Within DD-PBE0 on HSE06 geometries, an oxygen–vacancy defect pair (ON–VB) in c-BN (charge -1, spin 1/2, about Cs symmetry, nucleus: B with 4 N at 1.52 to 1.59 Å, 1.52 Å from the atom with the most spin, mean of 2 alike) is found to have an isotropic ¹¹B hyperfine coupling constant of -17.2 MHz, an A_dip(¹¹B) (A∥ = A_iso + 2A_dip) of 2.90 MHz, a nuclear quadrupole coupling constant of ¹¹B of -0.47 MHz and an integrated spin magnetization in the atom's Voronoi volume of -0.004 electrons.